DFT results

MoPt2, (001)-oriented film, approximately 12 Å thick, with Au on the outermost Pt sites
functional: DFT (r2SCAN)
workfunction: 5.23 eV

GeI3In (space group Cmcm, orthorhombic), (110) surface plane, 8.3 Å thin film
functional: vdW-DF3-opt1
remark: doubtful: it includes the strain energy of another functional's geometry
surface energy σ: 0.24 J/m2